Computed values

When Pd₃PtSi₈ (Pm3̄m) is calculated with SevenNet-0 (machine-learned potential), the E_f is -0.29 eV atom⁻¹.